| Formula | Case | Method | Remark | Result |
|---|---|---|---|---|
| thermal ALD of TiSi onto the Si-terminated TiSi(210) substrate (b < c < a axis convention) from Ti(N(CH3)2)4, then Si3H8 | doses: 10 Pa for 2 s then 100 Pa for 10 s, with 5 s purges | a mean-field microkinetic model on RPBE//rev-vdW-DF2 (worse than guessing on published processes) | this model missed its lab check; growth from the precursor alone may be false; the model has no sink for the precursor's carbon, so any that stays limits growth; saturation is unsure, as dense layers rebuild the surface; no growth of TiSi; that may be false, as this functional puts deposition too far uphill | net areal density of Si atoms added per cycle at 400 °C 0.00 atoms/nm²; net areal density of Ti atoms added per cycle at 400 °C 0.00 atoms/nm² |
| thermal TiF4–Si3H8 ALD cycle for TiSi2 on the Si/Ti-terminated (131) face of C54-TiSi2 (a < b < c) | doses: 10 Pa for 2 s then 100 Pa for 10 s, with 5 s purges | a mean-field microkinetic model on r2SCAN+rVV10//rev-vdW-DF2 (worse than guessing on published processes) | this model missed its lab check; some by-products' volatility is assumed; no growth of TiSi2; that may be false, as this functional puts deposition too far uphill; the outcome rests on a by-product's vapour pressure, which is very unsure | net areal density of Si atoms added per cycle at 400 °C 0.00 atoms/nm²; net areal density of Ti atoms added per cycle at 400 °C 0.00 atoms/nm² |
| thermal ALD of Ti5Si3 on Si/Ti-terminated Ti5Si3(0001) from TiCl4, then SiH4 | doses: 10 Pa for 2 s then 100 Pa for 10 s, with 5 s purges | a mean-field microkinetic model on RPBE//rev-vdW-DF2 (worse than guessing on published processes) | this model missed its lab check; some by-products' volatility is assumed; self-limited growth, off the film's composition | net areal density of Si atoms added per cycle at 300 °C 0.33 atoms/nm²; net areal density of Ti atoms added per cycle at 300 °C 0.17 atoms/nm² |
| thermal ALD of ZrSi2 onto the Si-terminated ZrSi2(021) substrate (c < a < b axis convention) with a ZrBr4 → Si2Cl6 → H2 cycle | doses: 10 Pa for 2 s then 100 Pa for 10 s then 100 Pa for 10 s, with 5 s purges | a mean-field microkinetic model on optB88-vdW//rev-vdW-DF2 (worse than guessing on published processes) | this model missed its lab check; some by-products' volatility is assumed; no growth of ZrSi2; that may be false, as this functional puts deposition too far uphill; not yet steady | net areal density of Si atoms added per cycle at 300 °C 0.0061 atoms/nm²; net areal density of Zr atoms added per cycle at 300 °C -0.0093 atoms/nm² |